Task: estimate the DD-PBE0 on HSE06 geometries result for a defect pair of substitutional C on the O site and substitutional Ca on the Al site (CO–CaAl) in α-Al₂O₃ (space group R3̄c, no. 167) (charge 0, spin 1/2, about C1 symmetry, nucleus: Ca with 5 O at 2.10 to 2.48 Å and 1 C at 2.31 Å, part of the defect, 2.31 Å from the atom with the most spin) (remark: this charge is never the stable one; the isotropic part lacks core polarization).
Answer: ⁴³Ca Fermi contact coupling 3.10 MHz and anisotropic ⁴³Ca hyperfine constant b (A∥ = a + 2b) -0.88 MHz

Task: estimate the PBEsol on HSE06 geometries result for Ca on Al's site next to a vacancy of N in wurtzite AlN (space group P63mc) (charge -1, spin 1/2, about C1 symmetry, nucleus: Ca with 4 N at 2.20 to 2.95 Å, part of the defect, 2.94 Å from the atom with the most spin) (remark: the isotropic part lacks core polarization).
Answer: ⁴³Ca Fermi contact coupling -2.04 MHz and anisotropic ⁴³Ca hyperfine constant b (A∥ = a + 2b) -3.08 MHz

Q: What does PBEsol on HSE06 geometries give for a defect pair of substitutional Ca on the Ga site and substitutional Fe on the Ga site (CaGa–FeGa) in beta-Ga₂O₃ (charge +1, spin 3/2, on the Ga site with 6 O at a mean 2.00 Å and the Ga site with 6 O at a mean 2.00 Å, about C1 symmetry, nucleus: Ca with 6 O at 2.14 to 2.35 Å, part of the defect, 3.13 Å from the atom with the most spin) (remark: the ground state is unsure; the isotropic part lacks core polarization)?
A: The ⁴³Ca Fermi contact coupling is -2.13 MHz and the anisotropic ⁴³Ca hyperfine constant b (A∥ = a + 2b) is -0.73 MHz.

Q: What does HSE06 give for a defect pair of substitutional Ca on the Y site and substitutional Ge on the Y site (CaY–GeY) in bixbyite Y₂O₃ (charge +2, spin 1, on the Y site with 6 O at a mean 2.28 Å and the Y site with 6 O at a mean 2.28 Å, about C1 symmetry, nucleus: Ca with 6 O at 2.30 to 2.68 Å, part of the defect, 2.38 Å from the atom with the most spin) (remark: the isotropic part lacks core polarization)?
A: The ⁴³Ca Fermi contact coupling is 1.35 MHz and the anisotropic ⁴³Ca hyperfine constant b (A∥ = a + 2b) is -0.04 MHz.

Task: estimate the r2SCAN on HSE06 geometries result for Ca on Sn's site in rutile SnO2 (space group P42/mnm) (charge -1, spin 1/2, about Cs symmetry, nucleus: Ca with 6 O at 2.19 to 2.37 Å, part of the defect, 2.37 Å from the atom with the most spin) (remark: the isotropic part lacks core polarization).
Answer: ⁴³Ca Fermi contact coupling 2.63 MHz and anisotropic ⁴³Ca hyperfine constant b (A∥ = a + 2b) -0.06 MHz

Q: What does DD-PBE0 on HSE06 geometries give for Ca on Ga's site next to Fe on Ga's site in wurtzite GaN (space group P63mc) (charge +1, spin 5/2, about Cs symmetry, nucleus: Ca with 4 N at 2.20 to 2.31 Å, part of the defect, 3.2 Å from the atom with the most spin) (remark: the ground state is unsure; the isotropic part lacks core polarization)?
A: The ⁴³Ca Fermi contact coupling is -2.39 MHz and the anisotropic ⁴³Ca hyperfine constant b (A∥ = a + 2b) is -1.26 MHz.